Computed values

Task: estimate the LDA result for a neutral Ni vacancy defect (Vac_{Ni}) in Ni2CuSn (P4/mmm) (32-atom cell, μi = μi(pure element)) (remark: doubtful: it includes the strain energy of another functional's geometry).
Answer: formation enthalpy 1.09 eV

Task: estimate the HSE06 result for a neutral Au vacancy defect (Vac_{Au}) (9-fold site) in SrAu6Ga2 (C2/m) (36-atom cell, μi = μi(pure element)) (remark: doubtful: it includes the strain energy of another functional's geometry).
Answer: formation enthalpy 0.53 eV

Q: What does SevenNet-l3i5 (machine-learned potential) give for a neutral vanadium vacancy defect (Va_{V}) in RbVBr3 (P6_3/mmc) (30-atom cell, μi = μi(pure element))?
A: The formation enthalpy is -0.27 eV.

Task: estimate the PBEsol result for a neutral F interstitial in FrRb2Ag3As2 (R-3m) (32-atom cell, from the pure elements) (remark: doubtful).
Answer: formation enthalpy -2.81 eV

Task: estimate the SG4 result for a neutral Ru vacancy defect (Vac_{Ru}) (next to 4 Al, 1 Ta and 3 Ti) in TiTa2Ru6Al3 (P-3m1) (36-atom cell, μi = μi(pure element)) (remark: doubtful: it includes the strain energy of another functional's geometry).
Answer: formation enthalpy 2.95 eV

Task: estimate the PBEsol result for a neutral Zn vacancy defect (Vac_{Zn}) (site 4 of 5) in ordered Mg0.375Zn0.625O (R3m) (48-atom cell, μi = μi(pure element)).
Answer: formation enthalpy 5.53 eV

Q: What does LDA give for a neutral Ta vacancy defect (Vac_{Ta}) in a sheet of NiTa2S6 (27-atom cell, μi = μi(pure element)) (remark: doubtful: it includes the strain energy of another functional's geometry)?
A: The formation enthalpy is 6.27 eV.

Q: What does PET-MAD-S 1.6 (machine-learned potential) give for a neutral Ti-on-Pd antisite in Ti5Pd (P4/mmm) (24-atom cell, Ti-rich)?
A: The formation enthalpy is 0.70 eV.

Q: What does BEEF-vdW give for a neutral Hf vacancy defect (Vac_{Hf}) (site 3 of 3) in ScHf5N5 (P-1) (33-atom cell, μi = μi(pure element)) (remark: doubtful: it includes the strain energy of another functional's geometry)?
A: The formation enthalpy is 2.89 eV.

Task: estimate the MS-B86bl result for a neutral S vacancy defect (Vac_{S}) (site 2 of 2) in TaS2H (R3m) (28-atom cell, μi = μi(pure element)) (remark: doubtful: it includes the strain energy of another functional's geometry).
Answer: formation enthalpy 2.30 eV

Q: What does PBEsol give for a neutral Co vacancy defect (Vac_{Co}) in ScCoP (P31m) (27-atom cell, μi = μi(pure element))?
A: The formation enthalpy is 1.41 eV.

Task: estimate the HSE06 result for the neutral Li interstitial (Li_{i}) in cubic TlMnCl3 (30-atom cell, μi = μi(pure element)) (remark: doubtful: it includes the strain energy of another functional's geometry).
Answer: formation enthalpy 0.37 eV

Task: estimate the LDA result for a neutral S-on-Se antisite defect (S_{Se}) (site 1 of 6) in HfSnSSe3 (P3m1) (36-atom cell, μi = μi(pure element)) (remark: doubtful: it includes the strain energy of another functional's geometry).
Answer: formation enthalpy -0.25 eV

Task: estimate the r2SCAN result for a neutral Sr vacancy in SrAg2GaSn (I4mm) (25-atom cell, from the pure elements).
Answer: formation enthalpy 3.56 eV

Q: What does vdW-DF3-opt1 give for a neutral Zr-on-Sn antisite defect (Zr_{Sn}) in HfZrSn2S8 (C2/m) (24-atom cell, μi = μi(pure element)) (remark: doubtful: it includes the strain energy of another functional's geometry)?
A: The formation enthalpy is -3.76 eV.

Q: What does r²SCAN+SOC give for a neutral S vacancy (site 3 of 3) in TiSn3S4Te4 (Cm) (24-atom cell, from the pure elements) (remark: doubtful: it includes the strain energy of another functional's geometry)?
A: The formation enthalpy is 0.67 eV.